Computed values

[PET-OMat-S (machine-learned potential)] Ti3Cu2Al3 (P3m1, #156): Voigt–Reuss–Hill shear modulus = 44.29 GPa, Young's modulus (Voigt–Reuss–Hill average) = 115.5 GPa, elastic modulus C11 = 152.2 GPa, elastic modulus C12 = 80.48 GPa, elastic modulus C13 = 49.09 GPa, elastic modulus C33 = 222.1 GPa
[r2SCAN+D3(BJ)-ATM] BaMgO2 (P3121, #152): lowest optical phonon frequency at Γ (imaginary shown as negative) = 86.38 cm-1, average high-frequency dielectric constant = 3.407, polarization-averaged long-wavelength refractive index = 1.846, birefringence n_∥ − n_⊥ relative to the optic axis = 0.021
[rigid-ion Morse (force field)] ZnO, uniaxial strain ∥ [1-100]: +1%: lowest optical phonon frequency at Γ (imaginary shown as negative) = 111.3 cm-1
[DFT-PBEsol] InB5P3Sb3 (P3m1, #156): D(E) averaged from about 0.4 eV below to about 0.4 eV above E_F = 0.157 states/eV per atom, elastic modulus C11 = 185.0 GPa, elastic modulus C12 = 80.78 GPa, elastic modulus C13 = 15.96 GPa, elastic modulus C33 = 99.41 GPa, elastic modulus C44 = -10.80 GPa
[r2SCAN+D3(BJ)] Bi2Sn2O7 (C2/m), at 12 GPa: lowest optical phonon frequency at Γ (imaginary shown as negative) = 71.86 cm-1, average high-frequency dielectric constant = 5.416, polarization-averaged long-wavelength refractive index = 2.327
[DFT-HSE06] Gd2Co2Si5Ge (Amm2, #38): average volume per atom = 15.8 A^3/atom
[r2SCAN+D3(BJ)] tetragonal CHN, under an applied pressure of 6 GPa: calculated energy gap = 5.94 eV
[DFT-r2SCAN] HfAgGa (P-6m2, #187), using the HfAgSi cell parameters: calculated energy gap = 0.00 eV
[MS-PBEl] GaAl2N3 (P3m1, #156), -2% isotropic strain within the (0001) plane: ΔE vs. the undeformed cell = 14.66 meV/atom, mean biaxial stress (tension positive) = -10.59 GPa
[DFT-r2SCAN] TaNi6Ga (P-6m2, #187): calculated energy gap = 0.00 eV
[SG4] Zr4Au (I4/mmm, #139): average volume per atom = 21.1 A^3/atom
[DFT-r2SCAN] NiAs-type NiS: E_form = -0.37 eV/atom [observed: formation enthalpy -92.8 kJ/mol (NiAs type, 298 K)]
[DFT-HSE06] In3Ga4NAs6 (Cm): calculated E_g (direct) = 0.166 eV
[MACE-MPA-0+D3(BJ) (machine-learned potential)] Ca3Sb2S4Te2 (R-3m, #166), -1.5% isotropic strain within the (0001) plane: average volume per atom = 25.4 A^3/atom
[r2SCAN+D3(BJ)] InGaAl2Sb4 (P-42m, #111): calculated energy gap = 0.63 eV
[DFT-r2SCAN] Ti4NbCo (P4/mmm, #123), shear strain of +2.25% between the [001] and [100] directions: average nearest-neighbor distance = 2.704 Å, d_min(Nb–first shell) = 2.911 Å, longest Nb bond length in the first coordination shell = 2.996 Å
[PET-OMat-S (machine-learned potential)] Ba2IrNiO6 (Fm-3m, #225), +3% isotropic strain within the (001) plane: average volume per atom = 14.0 A^3/atom
[DFT-r2SCAN] Cu3Sn (I4/mmm) (remark: doubtful): avg. Fermi velocity v_F = 10.34 10⁵ m/s
[DFT-PBEsol] MAX-phase Mo2GaC: average volume per atom = 13.0 A^3/atom
[DFT-r2SCAN] LaSe2 (Immm): E_form = -1.97 eV/atom
[DFT (LDA)] InGa2B2As5 (Imm2, #44): conduction-band effective mass = 0.22 m0
[DFT-r2SCAN] Ti3TaMoAl (I4/mmm, #139): average volume per atom = 16.5 A^3/atom
[SevenNet-0 (machine-learned potential)] Ag2In (Cmcm), +1.5% biaxial strain in the (001) plane: average volume per atom = 19.8 A^3/atom
[DFT-HSE06] Ti2RuSi2 (Immm, #71): average volume per atom = 14.5 A^3/atom
[DFT-r2SCAN] ZrWSi (Pnma, #62): D(E) averaged from about 0.4 eV below to about 0.4 eV above E_F = 0.386 states/eV per atom
[DFT-PBEsol] Al3BN2P2 (P-4m2, #115), under an applied pressure of 8 GPa (remark: without LO-TO splitting): highest phonon wavenumber at q = 0 (without LO–TO splitting) = 749 cm-1
[r2SCAN0] SrPbSSe (P4/mmm, #123): average volume per atom = 28.4 A^3/atom
[TASK] Na2Al2SSe3 (C2, #5): conduction-band effective mass = 0.48 m0
[PET-OMat-S (machine-learned potential)] Li2MgCdN2 (R3m, #160): lowest optical phonon frequency at Γ (imaginary shown as negative) = 156.8 cm-1
[HSE12] Ag2Cu3Al2 (C2/m, #12), uniaxial strain ∥ [001]: -3%: calculated energy gap = 0.00 eV
[DFT-PBEsol] Ba2SnS4 (Ama2, #40): bulk modulus B = 31 GPa
[r2SCAN+D3(BJ)] Sn2PtS3Se3 (P3m1, #156), under an applied pressure of 2 GPa: length of lattice vector a = 3.686 Å, unit-cell parameter c = 16.63 Å, crystal density = 6.499 g cm⁻³, average nearest-neighbor distance = 2.561 Å, average nearest-neighbor distance at the 6-coordinate Pt site = 2.457 Å